First-principles data

Within r2SCAN+rVV10, a Pca2_1 Hf0.5Zr0.5O2 (011) slab in vacuum (4 cation layers) (P ∥ c, alt. Hf/Zr planes, F⁻ ads. on (+) face, O swapped for F on (−) face, 1 each per 37 Å²) (remark: not checked against measurements) is found to have a projection of the mid-slab polar displacement onto its bulk direction, normalized by the bulk magnitude of 93 %, a modulus of the in-plane polar displacement uIP (cations relative to anions, slab centre) of 0.217 Å and a relative cation–anion displacement at the centre of the film (positive for cations shifted towards the positive surface) of 0.163 Å.
a Pca2_1 ZrO2 (110) slab in vacuum (8 cation layers) (polar axis: c, biaxial strain: -3%, adsorbates: none) was studied in r2SCAN+rVV10 (remark: not checked against measurements; it may have no barrier to the lower form; only metastable), where its projection of the mid-slab polar displacement onto its bulk direction, normalized by the bulk magnitude equals 67 %, its modulus of the in-plane polar displacement uIP (cations relative to anions, slab centre) equals 0.223 Å and its abs. OOP polar displacement, cations vs. anions, film center equals 0.005 Å.
a Pca2_1 HfO2 (100) slab in vacuum (6 cation layers) (polar axis ∥ c, double-sided H2O adsorption at 2 per 25 Å² per face) was studied in r2SCAN+rVV10 (remark: not checked against measurements), where its projection of the mid-slab polar displacement onto its bulk direction, normalized by the bulk magnitude equals 97 %, its modulus of the in-plane polar displacement uIP (cations relative to anions, slab centre) equals 0.279 Å and its abs. OOP polar displacement, cations vs. anions, film center equals 0.000 Å.